Calculations on an unsupported 12-cation-layer Hf0.5Zr0.5O2 (101) slab cleaved from the monoclinic P21/c phase (Hf and Zr alternating from plane to plane, clean and uncapped) with r2SCAN+rVV10 (remark: not checked against measurements) yield a layer-averaged bond length for cation layer 1 (layer 1 outermost, both faces averaged) of 2.027 Å, a layer-averaged bond length for cation layer 2 (layer 1 outermost, both faces averaged) of 2.113 Å, a layer-averaged bond length for cation layer 3 (layer 1 outermost, both faces averaged) of 2.132 Å, a layer-averaged bond length for cation layer 4 (layer 1 outermost, both faces averaged) of 2.133 Å, a layer-averaged bond length for cation layer 5 (layer 1 outermost, both faces averaged) of 2.133 Å and a layer-averaged bond length for cation layer 6 (layer 1 outermost, both faces averaged) of 2.133 Å. Calculations on an unsupported 12-cation-layer (011) slab cleaved from ferroelectric o-ZrO2 (Pca21) (polar axis: c, supercell: 1×2, negative-to-positive face transfer: 1 O²⁻ per 76 Å²) with r2SCAN+rVV10 (remark: not checked against measurements) yield a mean nearest-neighbor cation–anion distance in cation layer 1 from the polarization's positive face of 2.082 Å, a mean nearest-neighbor cation–anion distance in cation layer 2 from the polarization's positive face of 2.159 Å, a mean nearest-neighbor cation–anion distance in cation layer 3 from the polarization's positive face of 2.162 Å, a mean nearest-neighbor cation–anion distance in cation layer 4 from the polarization's positive face of 2.153 Å, a mean nearest-neighbor cation–anion distance in cation layer 5 from the polarization's positive face of 2.149 Å and a mean nearest-neighbor cation–anion distance in cation layer 6 from the polarization's positive face of 2.148 Å. Calculations on an unsupported 8-cation-layer HfO2 (111) slab cleaved from the monoclinic P21/c phase (after adsorption of 4 H2O per 49 Å² on each of the two surfaces) with r2SCAN+rVV10 (remark: not checked against measurements) yield a layer-averaged bond length for cation layer 1 (layer 1 outermost, both faces averaged) of 2.128 Å, a layer-averaged bond length for cation layer 2 (layer 1 outermost, both faces averaged) of 2.123 Å, a layer-averaged bond length for cation layer 3 (layer 1 outermost, both faces averaged) of 2.125 Å and a layer-averaged bond length for cation layer 4 (layer 1 outermost, both faces averaged) of 2.125 Å.